compound & system & method & remark & result \\
\hline
PF$_{4}$⁻ + F dissociation channel of isolated PF$_{5}$⁻ & - & ωB97M-V//ωB97X-D3(BJ) & not checked against measurements & 0 K dissociation energy 3.37 eV \\
the gas-phase reaction Si(OCH3)3(CH2CH2CH3) + HOSiH2OSiH2OH → Si(OCH3)2(CH2CH2CH3)(OSiH2OSiH2OH) + CH3OH & second reactant: a molecular model of a pair of neighbouring silanols; surface modeled: silica & ωB97X-D3(BJ) & - & R_Si–O (reacting bond in reactant 1) 1.64 Å; Mayer bond order of the reacting Si-O bond in the first reactant 1.21; Hirshfeld charge of Si in the first reactant 0.51 e; H-O distance (shorter reacting bond in the second reactant) 0.96 Å; H-O Mayer bond order (shorter reacting bond in the second reactant) 0.94; H-O distance (longer reacting bond in the second reactant) 0.97 Å \\